When melt-quenched amorphous Ga–Mg–O (37.1 at.% Ga, 3.7 at.% Mg and 59.3 at.% O) is calculated with r2SCAN with HSE06's shift (remark: a learned potential made the glass), the n (λ = 633 nm) is 1.874. When melt-quenched amorphous Zn–Sn–In–O (15.4 at.% Zn, 13 at.% Sn, 12.1 at.% In and 59.5 at.% O) is calculated with r2SCAN with HSE06's shift (remark: a learned potential made the glass), the n (λ = 633 nm) is 2.103. We ran r2SCAN with HSE06's shift on melt-quenched amorphous In–Al–O (26 at.% In, 14 at.% Al and 60 at.% O) (remark: a learned potential made the glass) and found that its n (λ = 633 nm) is 1.974. We ran r2SCAN with HSE06's shift on melt-quenched amorphous Sn–Ga–Al–O (23 at.% Sn, 8.1 at.% Ga, 4.2 at.% Al and 64.6 at.% O) (remark: a learned potential made the glass) and found that its n (λ = 633 nm) is 1.993. We ran r2SCAN with HSE06's shift on amorphous Si95Ti5 oxide (remark: a learned potential made the glass) and found that its n (λ = 633 nm) is 1.487. We ran r2SCAN with HSE06's shift on amorphous Ga91In9 oxide (remark: a learned potential made the glass) and found that its n (λ = 633 nm) is 1.916. We ran r2SCAN with HSE06's shift on melt-quenched amorphous Sn–In–Ga–Zr–O (15 at.% Sn, 10.6 at.% In, 8.4 at.% Ga, 2.6 at.% Zr and 63.5 at.% O) (remark: a learned potential made the glass) and found that its n (λ = 633 nm) is 2.062. We ran r2SCAN with HSE06's shift on melt-quenched amorphous Zn–Al–O (30.4 at.% Zn, 15.7 at.% Al and 53.9 at.% O) (remark: a learned potential made the glass) and found that its n (λ = 633 nm) is 1.850. We ran r2SCAN with HSE06's shift on amorphous Si80N20 at 2.373 g/cm³ (remark: a learned potential made the glass; this method failed a lab check: refractive index) and found that its n (λ = 633 nm) is 3.816. When amorphous B56N44 at 3.434 g/cm³ is calculated with r2SCAN with HSE06's shift (remark: a learned potential made the glass; this method failed a lab check: refractive index), the n (λ = 633 nm) is 2.459. We ran r2SCAN with HSE06's shift on melt-quenched amorphous Zn–Ga–In–O (21.7 at.% Zn, 15.1 at.% Ga, 7.5 at.% In and 55.7 at.% O) (remark: a learned potential made the glass) and found that its n (λ = 633 nm) is 2.006. When melt-quenched amorphous Zn–Ga–Sn–O (18.2 at.% Zn, 11.6 at.% Ga, 11.6 at.% Sn and 58.7 at.% O) is calculated with r2SCAN with HSE06's shift (remark: a learned potential made the glass), the n (λ = 633 nm) is 2.010.